Simulation summary

OH-terminated amorphous SiO₂ (4.1 OH nm⁻²), reaction Ru(tmm)(CO)3 → Ru(tmm)(CO)2* + CO (Ru(tmm)(CO)3 = tricarbonyl(trimethylenemethane)ruthenium) at a full inhibitor layer of tris(dimethylamino)(methyl)silane (bound by SiMe(NMe2)3 + H* → SiC5H15N2* + C2H7N; 1.4 per nm²), 1.45 nm² periodic slab model by ωB97M-V//r2SCAN+rVV10 (remark: not checked against measurements; one patch of a glass that a learned potential made; the slab has a lower form) → transition-state energy referenced to the reactants at infinite separation 1.02 eV, reaction barrier from the adsorbed state 1.71 eV, change in transition-state energy on inhibition, inhibited minus uninhibited, most favourable site on each surface 0.18 eV, reaction energy with the products still adsorbed, referenced to the separated reactants 0.84 eV, reaction energy from the separated reactants to the separated products 0.65 eV
bare Cu(111) slab, reaction CHO2* + H2O → HCOOH + OH* at a full inhibitor layer of HCOOH (bound by HCOOH → CHO2* + ½ H2; 6.7 per nm²), 1.48 nm² periodic slab model by optB88-vdW//r2SCAN+rVV10 (remark: r2SCAN+rVV10 missed its lab check on layers' densities and losses) → transition-state energy referenced to the reactants at infinite separation -0.21 eV, reaction energy with the products still adsorbed, referenced to the separated reactants -0.23 eV, reaction energy from the separated reactants to the separated products 0.21 eV, by-product desorption energy 0.44 eV
bare Ru(0001) slab, reaction HfCp(NMe2)3 → C11H22HfN3* + H* (by C-H scission; HfCp(NMe2)3 = (cyclopentadienyl)tris(dimethylamido)hafnium) at a full inhibitor layer of 1,3-dimethylimidazol-2-ylidene (bound by IMe → C5H7N2* + ½ H2; 3.8 per nm²), 1.57 nm² periodic slab model by optB88-vdW//r2SCAN+rVV10 (remark: not checked against measurements; from a constrained structure, not a true saddle) → transition-state energy referenced to the reactants at infinite separation 3.22 eV, reaction barrier from the adsorbed state 4.08 eV, change in transition-state energy on inhibition, inhibited minus uninhibited, most favourable site on each surface 5.39 eV
a-Si₃N₄ surface bearing 4.3 NH₂ groups and 4.3 NH groups per nm², reaction N-H* + Ru(EtCp)2 → N-Ru(EtCp)* + EtCpH (Ru(EtCp)2 = bis(ethylcyclopentadienyl)ruthenium) at a full inhibitor layer of 1,2,4-triazole (bound by triazole + NH2* → C2H2N3* + NH3; 3.4 per nm²), less one molecule per cell,, 1.16 nm² periodic slab model by rev-vdW-DF2//r2SCAN+rVV10 (remark: not checked against measurements; its edge-sharing tetrahedra may be unusually reactive; one patch of a glass that a learned potential made; the slab has a lower form) → transition-state energy referenced to the reactants at infinite separation 2.12 eV, reaction barrier from the adsorbed state 3.09 eV, change in transition-state energy on inhibition, inhibited minus uninhibited, most favourable site on each surface 0.50 eV, reaction energy with the products still adsorbed, referenced to the separated reactants 1.18 eV, reaction energy from the separated reactants to the separated products 1.96 eV
amorphous Al2O3 with 7.2 OH per nm², reaction O-H* + MoF6 → O-MoF5* + HF at a full inhibitor layer of ethanol (bound by EtOH + OH* → C2H5O* + H2O; 5.4 per nm²), less one molecule per cell,, 1.11 nm² cell by rev-vdW-DF2//r2SCAN+rVV10 (remark: not checked against measurements; one patch of a glass that a learned potential made; the slab has a lower form) → transition-state energy referenced to the reactants at infinite separation 0.65 eV, reaction barrier from the adsorbed state 1.36 eV, change in transition-state energy on inhibition, inhibited minus uninhibited, most favourable site on each surface 1.49 eV, reaction energy with the products still adsorbed, referenced to the separated reactants -0.27 eV, reaction energy from the separated reactants to the separated products -0.26 eV
bare W(110) slab, reaction acetone → C3H5O* + H* (by C-H scission), 1.13 nm² periodic slab model by RPBE//r2SCAN+rVV10 (remark: r2SCAN+rVV10 missed its lab check on barriers) → transition-state energy referenced to the reactants at infinite separation -0.15 eV
bare Mo(110) slab, reaction MoO2Cl2 → MoO2Cl2* (between the inhibitors) at a full inhibitor layer of trimethoxy(propyl)silane (bound by Si(nPr)(OMe)3 → SiC5H13O2* + CH2O* + ½ H2; 2.0 per nm²), 1.54 nm² periodic slab model by optB88-vdW//r2SCAN+rVV10 (remark: not checked against measurements; the top may be a constrained point on the way into the layer) → transition-state energy referenced to the reactants at infinite separation -1.10 eV
amorphous SiBCN with 8% H (modelled as Si28B24N54C8H10), reaction B-N + HF → B-F + H-N of one molecule with one B-N bond, at one 1.43 Å bond picked as typical, with the attacked B bonded to 3 N, and the leaving N to 3 B at angles of 111° and 123° to the bond by r2SCAN on r2SCAN+rVV10 geometries (remark: barely checked against measurements; the glass is a bond-switching model; this glass's gap and easiest reactions may be those of defects; probably about 0.2 eV too low, to judge by coupled cluster on molecules; the attacked bond doesn't fully break) → TS energy (relative to the isolated molecule and bare glass) 0.78 eV, Ea (from the molecule's lowest state next to the bond) 1.48 eV
TiN(100) (clean surface), reaction [C4H10N]* + Ru(tmm)(CO)3 → [C4H10N]Ru(tmm)(CO)2* + CO (Ru(tmm)(CO)3 = tricarbonyl(trimethylenemethane)ruthenium) at a full inhibitor layer of butylamine (bound by BuNH2 → C4H10N* + ½ H2; 5.6 per nm²), 1.78 nm² periodic slab model by r2SCAN+rVV10 (remark: not checked against measurements; from a constrained structure, not a true saddle) → transition-state energy referenced to the reactants at infinite separation 3.36 eV
OH-terminated amorphous HfO₂ (6.7 OH nm⁻²), reaction MoCl5 → MoCl4* + Cl* at a full inhibitor layer of aniline (bound by aniline + OH* → C6H6N* + H2O; 4.2 per nm²), less one molecule per cell,, 1.19 nm² periodic slab model by r2SCAN+rVV10 (remark: not checked against measurements; from a constrained structure, not a true saddle; one patch of a glass that a learned potential made) → transition-state energy referenced to the reactants at infinite separation -1.26 eV, reaction barrier from the adsorbed state 0.59 eV, change in transition-state energy on inhibition, inhibited minus uninhibited, most favourable site on each surface 1.31 eV
monoclinic ZrO₂(1̄11), hydroxylated (4.5 bridging OH per nm²), reaction O-H* + Hf(NMe2)4 → O-Hf(NMe2)3* + HNMe2 (Hf(NMe2)4 = tetrakis(dimethylamido)hafnium) at a full inhibitor layer of aniline (bound by aniline + OH* → C6H6N* + H2O; 2.3 per nm²), less one molecule per cell,, 1.33 nm² periodic slab model by r2SCAN+rVV10 (remark: not checked against measurements; other bonds change too) → transition-state energy referenced to the reactants at infinite separation -2.07 eV, change in transition-state energy on inhibition, inhibited minus uninhibited, most favourable site on each surface 0.40 eV, reaction energy with the products still adsorbed, referenced to the separated reactants -2.09 eV, reaction energy from the separated reactants to the separated products -2.31 eV